With PBEsol (partly with r²SCAN force constants) + T-matrix and Boltzmann transport, we obtain for a tin atom occupying an aluminum lattice site in aluminum arsenide (AlAs) (defects of charge +1 at 1 × 10²⁰ cm⁻³, no scattering by free electrons or holes) (remark: the same calculation in r2SCAN missed its lab check on dopants that give free carriers; the defect's scattering is probably a little low) a κ_lat(200 K) of 45.4 W/m·K, a κ_lat(400 K) of 25.8 W/m·K and a κ_lat(600 K) of 17.9 W/m·K.
Calculations on Al(C2H5)2Cp adsorbed on Al-terminated Al3Ti(110) with optB88-vdW//rev-vdW-DF2 (remark: the same calculation in rev-vdW-DF2 missed its lab check) yield a formation energy (against Al(C2H5)2Cp(g)) of -1.11 eV and a formation energy relative to Al(s), CH₄(g) and H₂(g) of 7.30 eV.
With rev-vdW-DF2, we obtain for adsorbed NO on the Si-terminated (011) facet of PtSi (axes chosen so that b < a < c) (remark: this method missed its lab check on binding energies) an adsorption free energy in the harmonic approximation at 200 °C and 10 Pa of -0.18 eV, an adsorption free energy in the harmonic approximation at 300 °C and 10 Pa of 0.08 eV and an adsorption free energy in the harmonic approximation at 400 °C and 10 Pa of 0.33 eV.
With r2SCAN, we obtain for a Ga atom (bonded to 4 O; to 5 O without the defect; 3.58 Å from the defect) at interstitial H (charge -1; as a hydroxyl; nearest metals Zn at 2.4 Å, Zn at 2.5 Å, Ga at 2.8 Å, Ga at 2.9 Å and Zn at 2.9 Å) in amorphous In-Ga-Zn oxide (In:Ga:Zn = 1:3:6) (remark: not checked against measurements; a learned potential made the glass; it may ionize in a larger cell; metals trap two of the electrons, and in HSE06 such forms are almost never as stable as charge +1; without the cell's charged background, about 0.2 eV higher per unit of positive charge; with the core hole its sign may differ) a Ga 1s binding energy shift in the initial-state approximation, relative to the Ga mean in the pristine film of -0.13 eV and an initial-state Ga 1s core-level binding energy shift relative to the same atom in the defect-free structure of -0.09 eV.
With r²SCAN + harmonic transition-state theory, we obtain for an O vacancy near the interface of orthorhombic Hf0.5Zr0.5O2(100) on amorphous SiO2 (5.0 Å into the amorphous SiO2 from interface 1, total charge 0, reaction: Si-Si + H2O → Si-OH + H-Si) (remark: one path at one site in one model; may include a change elsewhere in the stack; the products have a lower arrangement; only H's modes are counted, with one too many at the saddle; no tunnelling; not checked against measurements) a k_H/k_D for the reverse reaction at 125 °C of 0.9 and a k_H/k_D for the reverse reaction at 400 °C of 0.9.
With RPBE on r²SCAN geometries, we obtain for Al substituting for Ru at the (110) antiphase boundary in ruthenium aluminide (RuAl) (Pm3̄m) (fault vector 1/2[11̄1], slid laterally off the ideal configuration) (remark: not checked against measurements; the reference site may not be converged) a segregation energy at the site closest to the fault plane (negative = bound) of 0.015 eV and a minimum segregation energy among sites near the fault, negative if attractive of -0.018 eV.
Calculations on the reaction HfCp(NMe2)3 → Hf(C5H5)(NMe2)2* + NMe2* (HfCp(NMe2)3 = (cyclopentadienyl)tris(dimethylamido)hafnium) at a full inhibitor layer of 2,2,6,6-tetramethyl-3,5-heptanedione (enol) (bound by Hthd → C11H19O2* + ½ H2; 1.3 per nm²) on W (110), bare (supercell area 1.48 nm², p_gas = 10 Pa) with transition-state theory on r²SCAN+rVV10 (remark: not checked against measurements; from a constrained structure, not a true saddle; the inhibitors move aside, over an unknown barrier; with estimated vibrations) yield a log10(ν / s⁻¹) of the reaction out of the adsorbed state at 250 °C of 8.2 and a log10(k/s⁻¹) from the adsorbed state at 250 °C of -23.0.
Calculations on the gas-phase reaction Ru(EtCp)(dmpd) → Ru(dmpd) + EtCp (dmpd: 2,4-dimethylpentadienyl) with ωB97M-V//PBE0-D3(BJ) (remark: not checked against measurements) yield a molar enthalpy of reaction at 298 K of 516.0 kJ mol⁻¹.
Calculations on a Ru atom (bonded to 4 O, and to Cu of the surface) of intact adsorbed RuO4 on bare (111)-oriented copper surface (at a coverage of 1.14/nm²) with r²SCAN+rVV10 yield a smallest bond length d(Ru–O) of 1.66 Å, a largest bonded Ru–O distance of 1.91 Å, a ruthenium–copper bond distance to the surface of 2.66 Å and a height above the topmost non-hydrogen atom of the adsorbate-free surface of 2.5 Å.
Calculations on the binding of C₂F₃O₂⁻ to [Zr(OH)₄(H₂O)₂] in water with uptake of one H⁺ to form [Zr(C₂F₃O₂)(OH)₃(H₂O)₂] and H₂O (ligand, in any protonation state: trifluoroacetate) with LC-ωPBE-D3(BJ)/SMD//B3LYP-D4 with no outer waters and a literature proton hydration energy (remark: not checked against measurements, and ωB97M-V/SMD's mean absolute error on binding constants is 8.1 log units) yield a decadic logarithm of K_eq at 25 °C of 8.5.
Calculations on anatase TiO2 with 1 C for Ti in 8 formula units (stress-free, space group P1) with r²SCAN+rVV10 (remark: not checked against measurements) yield a C-site ECoN of 3, a maximum C displacement from the ideal position of 1.15 Å and a maximum O displacement from the ideal position of 0.46 Å.
With HSE06, we obtain for Rh on Ga's site in CuAu-ordered GaAlAs2 (P-4m2) (an ordered alloy) (remark: less sure for a partly filled d or f shell) a (0/1+) donor level above the valence band of 0.45 eV, a (0/1+) donor level below the conduction band of 1.40 eV, a (1-/0) acceptor level above the valence band of 0.81 eV and a (1-/0) acceptor level below the conduction band of 1.04 eV.
Calculations on a carbon atom occupying a molybdenum lattice site in 2H-molybdenum diselenide with r²SCAN+rVV10 with HSE06 band edges yield a (0/1+) donor level above the valence band of 0.24 eV, a (0/1+) donor level below the conduction band of 1.15 eV, a (1-/0) acceptor level above the valence band of 0.49 eV and a (1-/0) acceptor level below the conduction band of 0.90 eV.
Calculations on a pair of neutral Cs and Hf atoms in vacuum (head-on impact, CM-frame energies, lowest electronic state obtained) with scalar-relativistic Hartree-Fock (remark: not checked against measurements; lacks spin-orbit coupling, which matters here) yield a r_min at 1 eV of 2.791 Å, a r_min at 3 eV of 2.393 Å, a r_min at 10 eV of 1.997 Å, a r_min at 30 eV of 1.654 Å and a r_min at 100 eV of 1.304 Å.
Calculations on the elementary step Mo(PF₃)₂* → Mo(PF₃)* + PF₃* over the Si termination of hexagonal MoSi₂(101̄1) with optB88-vdW//rev-vdW-DF2 (remark: the same calculation in rev-vdW-DF2 missed its lab check; only an estimate, as no saddle converged) yield an activation energy from the adsorbed reactant of 1.30 eV.
With transition-state theory on optB88-vdW//r²SCAN+rVV10, we obtain for HfCl4 adsorbed on OH-passivated 4H-SiC(0001) (one Si–OH bond per topmost Si) (supercell area 0.98 nm², p_gas = 10 Pa) (remark: not checked against measurements; on the hexagonally stacked one of this polytype's two terraces) a log10 of the equilibrium fractional coverage of the molecular (non-dissociated) precursor state at 250 °C, ignoring its reactions of -4.2.
With rev-vdW-DF2//r²SCAN+rVV10, we obtain for the reaction Ru(chd)(CO)3 → Ru(chd)(CO)3* (between the inhibitors; Ru(chd)(CO)3 = tricarbonyl(1,3-cyclohexadiene)ruthenium) at a full inhibitor layer of ethanol (bound by EtOH → C2H5O* + ½ H2; 5.7 per nm²), less one molecule per cell, on Ru (0001), bare (surface cell area 1.57 nm²) (remark: not checked against measurements; the top may be a constrained point on the way into the layer) a transition-state energy referenced to the reactants at infinite separation of 0.65 eV and an activation barrier from the adsorbed state of 1.26 eV.
Calculations on adsorbed Al cluster of size n = 5 on Si(111) whose top Si atoms each carry one H (lowest-energy geometry found, no chemical reaction with the support) with rev-vdW-DF2 (remark: the same calculation in r2SCAN+rVV10 missed its lab check; a larger cell may hold a lower, longer shape; rests on an intact structure that is metastable against reacting with the surface; the heaped form may be barely stable, or a saddle) yield a cluster binding energy per atom vs. separated adatoms on the surface (positive = bound) of 0.98 eV, a formation energy per metal atom (reference: bulk metal) of 1.49 eV, an E_bind per atom, free-atom reference (positive = stable) of 1.85 eV and a binding energy relative to separate adsorbed clusters of 3 and 2 atoms (positive if bound) of 2.26 eV.
With r2SCAN, we obtain for Co substituting for Si at the coincidence interface of B20 CoSi(001) with bcc Ta(110) (substituting for Si 1.6 Å from the interface plane, one antisite atom per 1.15 nm², matched at 6:15 surface cells, rotated by 1°, Ta strained by 2.7% and -3.2%) (remark: not checked against measurements; an idealized interface, with no sites tried inside the Ta; a lower structure may exist; the host has moments that may be an artifact; the interface was relaxed in a higher electronic state) an energy change on moving the solute from a substitutional site in bulk CoSi to the segregation site of -0.85 eV.
With r²SCAN-D4//ωB97X-D3(BJ), we obtain for the gas-phase dissociative electron attachment e⁻ + SiMeEt → SiEt⁻ + CH3 (remark: not checked against measurements) a thermochemical onset at 0 K of 1.85 eV.
With r²SCAN+rVV10, we obtain for Er-doped layered hexagonal GaN (50% of cation sites, layers held flat) (0 GPa, Ga₂₄Er₂₄N₄₈ quasirandom supercell, single configuration) (remark: not checked against measurements) an a of 3.644 Å and a unit-cell parameter c of 4.788 Å.
With RPBE//r²SCAN+rVV10, we obtain for the reaction Al(NMe2)* + F* + HNMe2(g) → Al(NMe2)2* + HF(g) at a top Al atom (originally bonded to 2 O and 2 F) on amorphous Al₂O₃ film surface carrying 7.2 fluorine atoms per nm² (1.11 nm² supercell) (remark: not checked against measurements; a state may be metastable; one patch of a glass that a learned potential made; the surface is metastable, as it has a lower form) a reaction energy of the ligand's uptake of 1.17 eV.
With r²SCAN+rVV10 with PBEsol's Born charges and ε∞, we obtain for perovskite SrTiO3 with 1 Sc for Ti and 1 Ta for Ti in 8 formula units (lowest arrangement found, stress-free, space group P1, pseudocubic axes a ≤ b ≤ c, single domain at 0 K and fixed strain) (remark: this method missed its lab check; a very soft mode makes the permittivity uncertain along one axis; functionals give different space groups; the cell is polar, so this may be a frozen ferroelectric's response; omits the quantum motion that keeps real SrTiO3 non-polar) an orientationally averaged static dielectric constant of 168, an a-axis static dielectric constant of 197, a static permittivity ε_b of 232 and a static permittivity ε_c of 73.8.
With RPBE-D3//r²SCAN+rVV10, we obtain for GaCl₃ on an initially clean, non-crystalline InGaZnO₄ surface (adsorbed without dissociation, 0.86/nm²) (remark: not checked against measurements; partly dissociated, with a bond stretched by over 18%; one small patch, and a learned potential made the glass; counts from the monomer, though the vapour can be largely dimers) a binding energy to the surface (negative if bound) of -2.36 eV.